* P<sub>2</sub>S<sub>3</sub> (space group Pmn2<sub>1</sub>, no. 31), two-dimensional (2D) nanosheet, thickness of 2 layers: HSE06+D3 avg. NN distance r<sub>NN</sub> 2.112 angstrom, thickness between the outermost atoms 7.742 angstrom, mean layer spacing 5.343 angstrom